Calculated properties

crystal	space group	system	functional	remark	result
hexagonal GaFe$_6$Sb	P$\bar{6}$m2, no. 187	no spin	r²SCAN	-	computed VBM–CBM gap 0.0 eV
rhombohedral ordered In$_{0.2}$Ga$_{0.8}$As	R3m, no. 160	at 4 GPa	GGA-PBEsol	doubtful: the gap is so narrow that the bands may be inverted	harmonic mean of the directional hole effective masses 0.079 m_0